Simulation summary

We ran r2SCAN on the sodium-hafnium pair (Na$_{\mathrm{i}}$–Hf$_{\mathrm{Si}}$) in low quartz (SiO$_2$) (net magnetization 0 μB (q = +1), 1 μB (q = 0)) (remark: one charge is never the lowest (negative U); from an extrapolated curve; such barriers missed their lab check, and real ones can be far lower) and found that its classical barrier for electron capture at charge state +1 (configuration-coordinate diagram) is 0.08 eV and its nonradiative electron capture barrier in the Marcus approximation, charge state +1 before capture is 0.09 eV.
When the vacancy-aluminum pair (V$_{\mathrm{Zn}}$–Al$_{\mathrm{Zn}}$) in InGaZnO$_4$ (P2/m, no. 10) (ordered cations, spin moment of 1 μB in the 0 charge state and 0 μB in the -1 charge state) is calculated with HSE06 (remark: one charge is never the lowest (negative U); the carrier changes its orbital on the way; from an extrapolated curve; such barriers missed their lab check, and real ones can be far lower), the classical hole-capture energy barrier from the crossing of the configuration-coordinate curves, initial charge -1 is 0.01 eV.
We ran r2SCAN on Li on Ga's site next to interstitial H in β-Ga2O3 (C2/m) (on the Ga site with 4 O neighbours at a mean 1.84 Å, net spin 1 μB at charge 0 and 0 μB at charge -1) (remark: such barriers missed their lab check, and real ones can be far lower) and found that its classical barrier for electron capture at charge state 0 (configuration-coordinate diagram) is 0.26 eV.
We ran HISS on carbon incorporated on the lanthanum sublattice in hexagonal La$_2$O$_3$ (P$\bar{3}$m1, no. 164) (net magnetization 0 μB (q = +1), 1 μB (q = 0)) (remark: one charge is never the lowest (negative U); from an extrapolated curve; such barriers missed their lab check, and real ones can be far lower) and found that its classical barrier for electron capture at charge state +1 (configuration-coordinate diagram) is 0.09 eV and its nonradiative electron capture barrier in the Marcus approximation, charge state +1 before capture is 0.09 eV.
When manganese incorporated on the hafnium sublattice in HfSiO$_4$ (I4$_1$/amd, no. 141) (net magnetization 4 μB (q = +1), 3 μB (q = 0)) is calculated with DD-r2SCAN (remark: the spin is unsure; the carrier moves to other atoms on the way, and a lower barrier may exist; such barriers missed their lab check, and real ones can be far lower), the classical hole-capture energy barrier from the crossing of the configuration-coordinate curves, initial charge 0 is 0.04 eV and the Marcus-theory energy barrier to hole capture, initial charge 0 is 0.00 eV.
We ran HSE06 on Pt on Al's site in wurtzite AlN (P63mc) (net spin 2 μB at charge -1 and 1 μB at charge -2) (remark: from an extrapolated curve; such barriers missed their lab check, and real ones can be far lower) and found that its classical barrier for electron capture at charge state -1 (configuration-coordinate diagram) is 1.27 eV.
When silver incorporated on the aluminum sublattice in corundum (Al$_2$O$_3$) (net magnetization 0 μB (q = +2), 1 μB (q = +1)) is calculated with DD-r2SCAN (remark: a lower electronic state was found; such barriers missed their lab check, and real ones can be far lower), the classical hole-capture energy barrier from the crossing of the configuration-coordinate curves, initial charge +1 is 0.04 eV and the Marcus-theory energy barrier to hole capture, initial charge +1 is 0.02 eV.
When a vacancy of Ga in zinc-blende GaSb (F-43m) (net spin 1 μB at charge -2 and 0 μB at charge -3) is calculated with HISS (remark: such barriers missed their lab check, and real ones can be far lower), the classical barrier for electron capture at charge state -2 (configuration-coordinate diagram) is 0.12 eV, the nonradiative electron capture barrier in the Marcus approximation, charge state -2 before capture is 0.26 eV and the Marcus-theory energy barrier to hole capture, initial charge -3 is 0.35 eV.
We ran r2SCAN on interstitial F next to interstitial H in wurtzite GaN (P63mc) (net spin 0 μB at charge +2 and 1 μB at charge +1) (remark: the same atoms are lower as another defect; it has rearranged away from the named sites; one vibration describes it poorly; from an extrapolated curve; such barriers missed their lab check, and real ones can be far lower) and found that its classical barrier for electron capture at charge state +2 (configuration-coordinate diagram) is 0.65 eV, its nonradiative electron capture barrier in the Marcus approximation, charge state +2 before capture is 0.19 eV and its Marcus-theory energy barrier to hole capture, initial charge +1 is 0.47 eV.
We ran r2SCAN on Si on Hf's site next to a vacancy of O in monoclinic HfO2 (P21/c) (on the O site with 3 Hf neighbours at a mean 2.08 Å, net spin 1 μB at charge +1 and 0 μB at charge 0, in a metastable form at charge +1) (remark: one charge is never the lowest (negative U); such barriers missed their lab check, and real ones can be far lower) and found that its classical barrier for electron capture at charge state +1 (configuration-coordinate diagram) is 0.08 eV and its nonradiative electron capture barrier in the Marcus approximation, charge state +1 before capture is 0.06 eV.
When lanthanum incorporated on the zirconium sublattice in HfZrO$_4$ (Pc, no. 7) (net magnetization 3 μB (q = +2), 2 μB (q = +1)) is calculated with HSE06 (remark: the same atoms are lower as another defect; the spin is unsure; the carrier changes its orbital on the way; the host also self-traps holes; such barriers missed their lab check, and real ones can be far lower), the classical hole-capture energy barrier from the crossing of the configuration-coordinate curves, initial charge +1 is 0.11 eV.
We ran HISS on the vacancy-nitrogen pair (V$_{\mathrm{O}}$–N$_{\mathrm{O}}$) in bixbyite In$_2$O$_3$ (spin state with total moment 1 μB for defect charge +2 and 0 μB for defect charge +1, metastable form of the defect at charge +1) (remark: one charge is never the lowest (negative U); such barriers missed their lab check, and real ones can be far lower) and found that its classical barrier for electron capture at charge state +2 (configuration-coordinate diagram) is 0.09 eV and its nonradiative electron capture barrier in the Marcus approximation, charge state +2 before capture is 0.06 eV.
When magnesium incorporated on the germanium sublattice in alpha-quartz GeO$_2$ (net magnetization 1 μB (q = +1), 0 μB (q = 0)) is calculated with DD-r2SCAN (remark: it has rearranged away from the named sites; the same atoms are lower as another defect; such barriers missed their lab check, and real ones can be far lower), the classical barrier for electron capture at charge state +1 (configuration-coordinate diagram) is 1.92 eV, the nonradiative electron capture barrier in the Marcus approximation, charge state +1 before capture is 1.89 eV and the Marcus-theory energy barrier to hole capture, initial charge 0 is 0.34 eV.
When the tungsten vacancy in 2H-WS$_2$ (P6$_3$/mmc, no. 194) (net magnetization 0 μB (q = 0), 1 μB (q = -1)) is calculated with HISS (remark: the carrier changes its orbital on the way; such barriers missed their lab check, and real ones can be far lower), the classical hole-capture energy barrier from the crossing of the configuration-coordinate curves, initial charge -1 is 0.05 eV and the Marcus-theory energy barrier to hole capture, initial charge -1 is 0.06 eV.
When iron incorporated on the aluminum sublattice in rhombohedral LaAlO$_3$ (R$\bar{3}$c, no. 167) (net magnetization 5 μB (q = 0), 4 μB (q = -1)) is calculated with r2SCAN (remark: from an extrapolated curve; such barriers missed their lab check, and real ones can be far lower), the classical barrier for electron capture at charge state 0 (configuration-coordinate diagram) is 0.04 eV.
We ran r2SCAN on the zinc-tin pair (Zn$_{\mathrm{Si}}$–Sn$_{\mathrm{Si}}$) in c-Si (net magnetization 1 μB (q = -1), 0 μB (q = -2)) (remark: from an extrapolated curve; such barriers missed their lab check, and real ones can be far lower) and found that its classical hole-capture energy barrier from the crossing of the configuration-coordinate curves, initial charge -2 is 1.11 eV.
We ran r2SCAN on gold incorporated on the gallium sublattice in ZB GaAs (net magnetization 1 μB (q = -1), 0 μB (q = -2)) (remark: such barriers missed their lab check, and real ones can be far lower) and found that its classical barrier for electron capture at charge state -1 (configuration-coordinate diagram) is 0.14 eV, its nonradiative electron capture barrier in the Marcus approximation, charge state -1 before capture is 0.15 eV and its Marcus-theory energy barrier to hole capture, initial charge -2 is 0.68 eV.
When zinc incorporated on the silicon sublattice in β-SiC (net magnetization 2 μB (q = 0), 1 μB (q = -1)) is calculated with HSE06 (remark: the carrier changes its orbital on the way; from an extrapolated curve; such barriers missed their lab check, and real ones can be far lower), the classical hole-capture energy barrier from the crossing of the configuration-coordinate curves, initial charge -1 is 0.26 eV.
We ran HSE06 on iridium incorporated on the zirconium sublattice in baddeleyite (ZrO$_2$) (net magnetization 1 μB (q = 0), 0 μB (q = -1)) (remark: the host also self-traps holes; from an extrapolated curve; such barriers missed their lab check, and real ones can be far lower) and found that its classical hole-capture energy barrier from the crossing of the configuration-coordinate curves, initial charge -1 is 1.05 eV.
We ran r2SCAN on magnesium incorporated on the titanium sublattice in anatase TiO$_2$ (I4$_1$/amd, no. 141) (net magnetization 1 μB (q = -1), 0 μB (q = -2)) (remark: one charge is never the lowest (negative U); the host also self-traps holes; from an extrapolated curve; such barriers missed their lab check, and real ones can be far lower) and found that its classical hole-capture energy barrier from the crossing of the configuration-coordinate curves, initial charge -2 is 0.13 eV and its Marcus-theory energy barrier to hole capture, initial charge -2 is 0.16 eV.
When Au on Zn's site in zinc-blende ZnS (F-43m) (net spin 2 μB at charge +1 and 1 μB at charge 0) is calculated with r2SCAN (remark: such barriers missed their lab check, and real ones can be far lower), the classical hole-capture energy barrier from the crossing of the configuration-coordinate curves, initial charge 0 is 0.01 eV.
We ran HSE06 on Ge on C's site next to interstitial H in C (Fd-3m) (net spin 0 μB at charge +1 and 1 μB at charge 0) (remark: it has rearranged away from the named sites; the pair isn't bound at some charges; from an extrapolated curve; such barriers missed their lab check, and real ones can be far lower) and found that its classical barrier for electron capture at charge state +1 (configuration-coordinate diagram) is 1.56 eV.
We ran r2SCAN on manganese incorporated on the yttrium sublattice in cubic Y$_2$O$_3$ (Ia$\bar{3}$, no. 206) (on Y bonded to 6 O at 2.28 Å on average, magnetization 3 μB per cell at charge +1 and 4 μB per cell at charge 0) (remark: the host also self-traps holes; from an extrapolated curve; such barriers missed their lab check, and real ones can be far lower) and found that its classical hole-capture energy barrier from the crossing of the configuration-coordinate curves, initial charge 0 is 0.03 eV.
When the vacancy-boron pair (V$_{\mathrm{N}}$–B$_{\mathrm{Si}}$) in β-Si$_3$N$_4$ (P6$_3$/m, no. 176) (on N bonded to 3 Si at 1.73 Å on average, magnetization 1 μB per cell at charge +1 and 0 μB per cell at charge 0) is calculated with HISS (remark: one charge is never the lowest (negative U); from an extrapolated curve; such barriers missed their lab check, and real ones can be far lower), the classical barrier for electron capture at charge state +1 (configuration-coordinate diagram) is 2.17 eV.